Simulation summary

At the DFT-PBEsol level, Fe2Sr3O4F2 (#139) shows a single-crystal elastic constant C13 of 60.72 GPa, a single-crystal elastic constant C33 of 157.0 GPa, a single-crystal elastic constant C44 of 21.13 GPa, a largest single-site spin moment (m_max) of 2.462 Bohr magnetons, a VRH Poisson's ratio of 0.304 and a polycrystalline longitudinal sound velocity of 5.270 km s⁻¹.

According to DFT (r2SCAN), NiPt2Nb (#139) (fixed HfPt2Ni cell) has a single-crystal elastic constant C13 of 166.9 GPa, a single-crystal elastic constant C33 of 330.2 GPa, a single-crystal elastic constant C44 of 114.7 GPa, a largest single-site spin moment (m_max) of 0.000 Bohr magnetons, a VRH Poisson's ratio of 0.300 and a polycrystalline longitudinal sound velocity of 4.811 km s⁻¹.

At the DFT (r2SCAN) level, Al5PAs2Sb2 (#119) shows a single-crystal elastic constant C13 of 50.35 GPa, a single-crystal elastic constant C33 of 105.2 GPa, a single-crystal elastic constant C44 of 50.92 GPa, a VRH Poisson's ratio of 0.256, a HV (empirical estimate) of 6.080 GPa and a polycrystalline longitudinal sound velocity of 5.730 km s⁻¹.

At the DFT-PBEsol level, NiAs-type niobium monosulfide shows a single-crystal elastic constant C13 of 147.1 GPa, a single-crystal elastic constant C33 of 382.1 GPa, a single-crystal elastic constant C44 of 189.9 GPa, a VRH Poisson's ratio of 0.266, a polycrystalline longitudinal sound velocity of 7.110 km s⁻¹ and a polycrystalline shear wave velocity of 4.012 km s⁻¹.

At the DFT (LDA) level, NiCo5Fe2 (#139) shows a single-crystal elastic constant C13 of 185.4 GPa, a single-crystal elastic constant C33 of 300.0 GPa, a single-crystal elastic constant C44 of 176.1 GPa, a largest single-site spin moment (m_max) of 2.332 Bohr magnetons, a MAE (positive for easy axis) of -0.014 meV per atom and a magneto-crystalline anisotropy energy (MAE) per volume (positive values favour an easy axis) of -0.225 MJ/m³.

At the DFT (LDA) level, CoRh (P4/nmm) shows a single-crystal elastic constant C13 of 208.3 GPa, a single-crystal elastic constant C33 of 388.9 GPa, a single-crystal elastic constant C44 of 196.5 GPa, a largest single-site spin moment (m_max) of 1.446 Bohr magnetons, a MAE (positive for easy axis) of -0.067 meV per atom and a magneto-crystalline anisotropy energy (MAE) per volume (positive values favour an easy axis) of -0.919 MJ/m³.

At the DFT (r2SCAN) level, PbWO4 (I41/amd) shows a single-crystal elastic constant C13 of 51.38 GPa, a single-crystal elastic constant C33 of 141.5 GPa, a single-crystal elastic constant C44 of 15.15 GPa, a VRH Poisson's ratio of 0.386, a polycrystalline longitudinal sound velocity of 3.630 km s⁻¹ and a polycrystalline shear wave velocity of 1.564 km s⁻¹.

At the HSE12s level, AgCu2Pd (#123) shows a single-crystal elastic constant C13 of 112.1 GPa, a single-crystal elastic constant C33 of 121.6 GPa, a single-crystal elastic constant C44 of 72.64 GPa, a VRH Poisson's ratio of 0.358, a polycrystalline longitudinal sound velocity of 4.104 km s⁻¹ and a polycrystalline shear wave velocity of 1.931 km s⁻¹.

At the DFT (r2SCAN) level, Pd6IrCr (#123) (remark: doubtful) shows a single-crystal elastic constant C13 of 157.2 GPa, a single-crystal elastic constant C33 of 248.8 GPa, a single-crystal elastic constant C44 of 99.72 GPa, a largest single-site spin moment (m_max) of 3.554 Bohr magnetons, a VRH Poisson's ratio of 0.331 and a polycrystalline longitudinal sound velocity of 4.800 km s⁻¹.

According to DFT-PBEsol, VNbLi2S4 (#187) has a single-crystal elastic constant C13 of 39.55 GPa, a single-crystal elastic constant C33 of 139.4 GPa, a single-crystal elastic constant C44 of 54.99 GPa, a VRH Poisson's ratio of 0.208, a polycrystalline longitudinal sound velocity of 6.532 km s⁻¹ and a polycrystalline shear wave velocity of 3.967 km s⁻¹.

According to vdW-DF-cx, platinum disulfide (PtS2) (#164) (fixed NiS2 cell) has a single-crystal elastic constant C13 of 88.01 GPa, a single-crystal elastic constant C33 of 115.8 GPa, a single-crystal elastic constant C44 of 124.6 GPa and a VRH Poisson's ratio of 0.253.

According to DFT (r2SCAN), alpha-tantalum hemicarbide has a single-crystal elastic constant C13 of 147.9 GPa, a single-crystal elastic constant C33 of 531.3 GPa, a single-crystal elastic constant C44 of 138.5 GPa, a VRH Poisson's ratio of 0.267, a polycrystalline longitudinal sound velocity of 5.622 km s⁻¹ and a polycrystalline shear wave velocity of 3.168 km s⁻¹.

According to DFT (r2SCAN), Cu2Mg2Ba3As4 (#164) has a single-crystal elastic constant C13 of 28.80 GPa, a single-crystal elastic constant C33 of 95.75 GPa, a single-crystal elastic constant C44 of 37.88 GPa, a VRH Poisson's ratio of 0.220, a polycrystalline longitudinal sound velocity of 4.471 km s⁻¹ and a polycrystalline shear wave velocity of 2.679 km s⁻¹.

At the DFT (r2SCAN) level, CoIr2Nb (#123) shows a single-crystal elastic constant C13 of 222.7 GPa, a single-crystal elastic constant C33 of 485.3 GPa, a single-crystal elastic constant C44 of 216.2 GPa, a VRH Poisson's ratio of 0.251, a polycrystalline longitudinal sound velocity of 5.875 km s⁻¹ and a polycrystalline shear wave velocity of 3.389 km s⁻¹.

According to hybrid DFT (HSE06), ZnCdSr2O2Te2 (#156) has a single-crystal elastic constant C13 of 27.75 GPa, a single-crystal elastic constant C33 of 69.07 GPa, a single-crystal elastic constant C44 of 21.30 GPa, a VRH Poisson's ratio of 0.289, a polycrystalline longitudinal sound velocity of 3.830 km s⁻¹ and a polycrystalline shear wave velocity of 2.087 km s⁻¹.

At the SOGGA level, AgSr2O2I (#166) shows a single-crystal elastic constant C13 of 31.34 GPa, a single-crystal elastic constant C33 of 83.90 GPa, a single-crystal elastic constant C44 of 14.92 GPa, a 50th-percentile optical transition energy of 6.494 eV, a VRH Poisson's ratio of 0.337 and a polycrystalline longitudinal sound velocity of 3.825 km s⁻¹.